Calculated properties

According to r2SCAN and r2SCAN+rVV10, hexagonal K2S2 in P-62m, no. 189 has a refractive index for light polarized perpendicular to the c axis of 1.655 and a refractive index for polarisation parallel to the c-axis of 1.880.
At the r2SCAN level, orthorhombic Mg2ZnSe2S in Cmc21, no. 36 shows a na of 2.148, a refractive index nb (E ∥ b) of 2.138 and a refractive index for polarisation parallel to the c-axis of 2.164.
At the r2SCAN level, orthorhombic NaCu2NbS4 in Ama2, no. 40 shows a na of 2.152, a refractive index nb (E ∥ b) of 2.052 and a refractive index for polarisation parallel to the c-axis of 2.357.
According to r2SCAN, tetragonal Ga2TeSe2 in I41md, no. 109 has a refractive index for light polarized perpendicular to the c axis of 2.568 and a refractive index for polarisation parallel to the c-axis of 2.478.